Simulation summary

[HSE06] CaMo2O7 (space group P2_1, monoclinic): theoretical band gap E_g = 5.29 eV
[r2SCAN] CoPt2 (space group I4/mmm, tetragonal): mean atomic volume = 14.0 Å3/atom
[QSGW] CdSiN2 (space group Pna21): minimum vertical gap E_g,dir in qsGW = 4.36 eV
[r2SCAN] YNiO3 (space group Pnma), (11-2) surface (remark: on (11−2), next to Ni and O): kinetic barrier to dissociative adsorption of H2 gas with the r2SCAN meta-GGA = 0.16 eV, r2SCAN activation energy for dissociation of adsorbed H2 = 0.30 eV, DFT-r2SCAN transition-state energy for bond cleavage in H2 = 0.16 eV, r2SCAN energy of H2 fragments coadsorbed on neighboring sites = -1.83 eV
[r2SCANh] LiAg23(PO4)8 (space group I-4): mean atomic volume = 13.4 Å3/atom
[r2SCAN] NiPdSi2(11-1) surface (space group P2_1/m, monoclinic), no spin: E_surf = 1.50 J/m²
[r2SCAN] ordered Hg0.8Cd0.2Se0.8S0.2 (space group Imm2, orthorhombic): ΔE_f = -0.35 eV per atom
[r2SCAN] Er3F3OS2 (space group Cc, monoclinic): ε_elec from r2SCAN = 4.66
[G0W0@r2SCAN, before the exciton] Ba2BiInS5 (space group Cmc21): theoretical G0W0 band gap without excitonic effects = 2.65 eV
[r2SCAN] La5Sn4(101) surface (space group Pnma, orthorhombic): workfunction = 3.48 eV
[r2SCAN] Rh2Ti (space group Cmmm, orthorhombic): surface energy weighted by Wulff facet area fractions = 2.42 J/m², percentage area of the main crystallographic form in the equilibrium habit = 33 %, Wulff shape flatness = 1.05, elongation of the Wulff shape = 1.01, degree of sphericity of the equilibrium crystal habit = 0.96, formation energy E_f of 5 nm NPs = -0.488 eV per atom
[r2SCAN+rVV10] O10SnTi4 (space group P-1, triclinic): incompressibility = 213 GPa
[r2SCAN] Ni3Pt4Zn(114) surface (space group I4/mmm, tetragonal): E_surf = 1.68 J/m²
[r2SCAN+rVV10] PrAsTe (space group Pnma): incompressibility = 67 GPa
[r2SCAN+rVV10] InSb2Te4 (space group R-3m, rhombohedral): mean atomic volume = 31.9 Å3/atom
[r2SCAN] Ag2MgS4Si (space group I-4, tetragonal): mass per unit volume = 3.80 g cm⁻³, energy above the convex hull of competing phases = 5 meV per atom, cohesive energy per atom = 3.77 eV per atom